Simulation summary

PBEsol gives cubic MnFe$_{2}$Al (F$\bar{4}$3m, #216) (remark: not the ground state) a bulk modulus B of 135 GPa.